hybrid DFT (HSE06) gives Ga-site Rh (site 2 of 2) in hexagonal Ga2S3 (1-in-12 replacement) a substitution energy of 1.66 eV. r2SCAN+D3(BJ)-ATM gives Se-site Bi (site 3 of 4) in trigonal ordered Hf0.75Ti0.25SeTe (space group P3m1) (1-in-12 replacement) a substitution energy of 2.98 eV.